First-principles data

Crystal & Symmetry & Case & Method & Remark & ⁹¹Zr isotropic hyperfine coupling constant [MHz] \\
\hline
monoclinic ZrO2 & P21/c & Nb on Zr's site next to interstitial H, charge -1, spin 1/2, about C1 symmetry, nucleus: Zr with 7 O at 2.07 to 2.27 Å, 3.53 Å from the atom with the most spin & r²SCAN on HSE06 geometries & hardly checked against measurements for such a metal; the isotropic part is numerically unsure by about 3 MHz; the isotropic part lacks core polarization; in a test radical the isotropic part was over 25% off the all-electron value & -4.28 \\
hafnium zirconate & Pc & La-H pair (La$_{\mathrm{Zr}}$–H$_{\mathrm{i}}$), polar orthorhombic phase, Hf and Zr in alternate (001) planes, charge -1, spin 1/2, about C1 symmetry, nucleus: Zr with 7 O at 2.12 to 2.38 Å and 1 H at 2.43 Å, with the most spin & r²SCAN on HSE06 geometries & hardly checked against measurements for such a metal; this charge is never the stable one; much of the isotropic part may be the PAW potential's error; the isotropic part is numerically unsure by about 3 MHz; the orbital term is left out, and may be large; the isotropic part lacks core polarization; in a test radical the isotropic part was over 25% off the all-electron value & 68.2 \\
wurtzite AlN & P63mc & C on N's site next to Zr on Al's site, charge +1, spin 1/2, about C3v symmetry, nucleus: Zr with 3 N at 2.04 Å and 1 C at 2.10 Å, part of the defect, 2.1 Å from the atom with the most spin & PBEsol on HSE06 geometries & the isotropic part is numerically unsure by about 3 MHz; the isotropic part lacks core polarization & -277 \\